Calculated properties

| formula | system | theory | remark | result |
|---|---|---|---|---|
| an O vacancy with added 2 H near the interface of amorphous Al2O3 on amorphous In3GaZn2O8 | 6.7 Å into the amorphous In3GaZn2O8 from interface 2 | HISS | one site in one model; the glass itself may hold the carrier; the passivant doesn't stay bonded at the defect; the defect moves or rebonds away from this site; an unsure charge correction; the same calculation in HSE06 missed its lab check | (+4/+2) charge transition level above the VBM of amorphous In3GaZn2O8 2.93 eV |
| O vacancy with added S near the amorphous HfO2/amorphous In3GaZn2O8 interface | in the amorphous HfO2, 0.1 Å away from interface 1 | r²SCAN | one site in one model; one charge is only metastable; the glass itself may hold the carrier; includes a wider rearrangement of the stack; the same calculation in HSE06 missed its lab check | (+2/+1) charge transition level above the VBM of amorphous In3GaZn2O8 1.23 eV |